Calculated properties

| Compound | Case | Method | Result |
|---|---|---|---|
| TS of the protolysis SiF<sub>3</sub>I(g) + HI(g) → SiF<sub>2</sub>I<sub>2</sub>(g) + HF(g) | singlet PES | ωB97X-D3(BJ) | breaking Si–F bond length 1.86 Å; Mayer bond order of the breaking Si–F bond 0.60; breaking H–I bond length 2.01 Å; Mayer bond order of the breaking H–I bond 0.38; incipient Si–I bond distance 2.71 Å; forming-bond Si-I Mayer BO 0.75 |
| ligand-exchange pathway from SiF<sub>4</sub> + SiCl<sub>4</sub> to SiClF<sub>3</sub> + SiCl<sub>3</sub>F in the gas phase | - | ωB97X-D3(BJ) | bond length r(Si–F) (reactant 1, reacting bond) 1.57 Å; Si–F Mayer bond order in the first reactant (reacting bond) 1.20; Si partial charge in the first reactant (Hirshfeld scheme) 0.69 e; reacting Si-Cl bond distance in reactant 2 2.02 Å; Mayer bond index for the Si-Cl bond that reacts in the second reactant 1.25; Hirshfeld charge at the Si center of the second reactant 0.34 e |